According to PBEsol, AlPS4 (I-4, no. 82) has a static dielectric constant of 7.9.